Calculated properties

[PBE+D3(BJ)] trigonal S₆SnTaV in No. 149, freestanding sheet, 1 layer: mean nearest-neighbor separation = 2.439 Å, thickness excluding van der Waals radii = 2.874 Å, unit-cell edge length a = 6.086 Å
[DFT (r2SCAN)] tetragonal Al₃Li in No. 139: density of states within about 0.2 eV of the Fermi energy = 0.313 states/eV per atom, Fermi velocity averaged over the Fermi surface = 11.59 10⁵ m/s
[DFT-PBEsol] δ′-Ti2N in I41/amd, (110) surface, 7.3 Å film: mean nearest-neighbor separation = 1.986 Å, separation of the film's two opposite outermost atomic planes = 5.715 Å, shortest interatomic contact = 1.914 Å
[HSE06@PBE] orthorhombic Mo₃S₈W in No. 25 (remark: doubtful: the step to a band edge, which was taken from another method's bands, may not hold here): calculated largest energy gap near the Fermi level = 1.298 eV, calculated energy of the lowest unoccupied state relative to the highest occupied state = 1.298 eV
[DFT-PBE] Ta2O5 in Cmmm, (010) surface, 19.7 Å film: IP = 5.60 eV
[rev-vdW-DF2] orthorhombic MoTe₄W in No. 59, freestanding sheet, 2 layers: mean nearest-neighbor separation = 2.738 Å, thickness excluding van der Waals radii = 10.70 Å, mean interlayer d-spacing = 7.062 Å
[DFT (LDA)] Sb4SeSTe4 in Pm, sheet, 2 layers (remark: doubtful): IP = 4.97 eV
[DFT-PBE] orthorhombic PtSc₂ in No. 62, (001) surface, 8.3 Å film: electron work function = 3.13 eV
[DFT-PBEsol] orthorhombic CoPW in No. 62, (001) surface, 6.7 Å film: density of states within about 0.2 eV of the Fermi energy = 0.703 states/eV per atom
[RPBE] orthorhombic AsNbPTa in No. 44, (100) surface, 5.1 Å film: electron work function = 4.20 eV
[DFT-PBE] rhombohedral Sb₃ScSeTe₂ in No. 160: atomic volume = 29.4 Å³/atom
[mBJ] monoclinic AlInLa₂N₁₂Sc₈ in No. 12: electron band mass = 0.53 m0
[DFT-PBEsol] tetragonal Cl₃K₂Rb in No. 139, bromine at the chlorine position (next to 2 K and 4 Rb), 1 in 15: substitution energy E_sub = 0.34 eV
[DFT-PBEsol] monoclinic Al₃GaO₆ in No. 6: atomic volume = 9.3 Å³/atom
[DFT (LDA)] trigonal MoSSe in No. 156, neutral missing sulfur atom (site 4 of 4), 36-atom cell, from the pure elements (remark: doubtful: it includes the strain energy of another functional's geometry): E_f = 3.61 eV
[PW91] trigonal Al₂GaSiSr in No. 164: density of states within about 0.4 eV of the Fermi energy = 0.320 states/eV per atom
[DFT (r2SCAN)] NiAs-type CrTe in P63/mmc, (11-20) surface, 10.1 Å film: density of states within about 0.4 eV of the Fermi energy = 0.466 states/eV per atom, spin polarization around the Fermi energy = 58.59 %, maximum site-projected spin moment = 3.686 μ_B
[DFT (LDA)] PdCoNi5AgIn4 in Pmm2 (remark: doubtful: it includes the strain energy of another functional's geometry): heat of formation = 0.11 eV per atom
[DFT-PBE] rhombohedral Al₂GaInO₆ in No. 146, zinc at the gallium position, 1 in 4: unit-cell edge length a = 5.096 Å, cell parameter along the c axis = 13.59 Å, mean distance between the dopant and its 6 nearest neighbours = 2.121 Å, relative variation of the volume per atom = 0.618 %
[PBE+rVV10L] B₂FeNi, (010) slab, about 7 Å thick (on the ordered crystal's own axes), with Pd for the outermost Fe: density of states within about 0.2 eV of the Fermi energy = 0.421 states/eV per atom, spin polarization around the Fermi energy = 5.87 %, maximum site-projected spin moment = 0.898 μ_B
[DFT-PBE] tetragonal GeHf₂O₈Si in No. 82, neutral missing hafnium atom (site 2 of 2), 24-atom cell, from the pure elements: E_f = 17.28 eV
[LAK] nickeline (NiAs) in P63/mmc, neutral As-on-Ni antisite, 32-atom cell, Ni-rich (remark: doubtful: it includes the strain energy of another functional's geometry): E_f = 3.29 eV
[DFT (LDA)] monoclinic GeSi₇ in No. 8, gallium at the germanium position, 1 in 4 (remark: doubtful: it includes the strain energy of another functional's geometry): substitution energy E_sub = 0.50 eV
[DFT-PBEsol] orthorhombic BiO₂ScTe in No. 42, under -2% of biaxial strain in the (110) plane (on the ordered crystal's own axes): unit-cell edge length a = 5.287 Å, length of lattice vector b = 5.457 Å, cell parameter along the c axis = 12.01 Å
[HSE06@PBE] monoclinic Mo₂SSe₃ in No. 10, freestanding sheet, 1 layer: calculated band gap = 2.13 eV
[DFT-PBE] rhombohedral NiO₃Sb in No. 146, neutral missing antimony atom (site 2 of 2), 40-atom cell, from the pure elements: E_f = 2.12 eV
[DFT-PBEsol] tetragonal Ba₆O₁₀SiSn in No. 121: electron band mass = 0.57 m0
[DFT (LDA)] rhombohedral CHfNNb in No. 160, neutral antisite niobium on the hafnium sublattice, 28-atom cell, from the pure elements: E_f = 1.22 eV
[MACE-MPA-0 (machine-learned potential)] rhombohedral N₂TiZr in No. 166, neutral missing zirconium atom, 32-atom cell, from the pure elements: E_f = 3.17 eV
[rSCAN] hexagonal BrN₂ScV₂ in No. 187, neutral native bromine interstitial, 24-atom cell, from the pure elements (remark: doubtful: it includes the strain energy of another functional's geometry): E_f = 1.28 eV
[DFT-PBEsol] rhombohedral BeCTeTi in No. 160, (112̄0) surface, 5.0 Å film (remark: doubtful: the cells may differ in a second way, such as a distortion that only some of them made, so their differences needn't come from the stated change): calculated E_g^dir = 0.421 eV
[DFT-PBE] orthorhombic NbO₄V in No. 22: atomic volume = 12.4 Å³/atom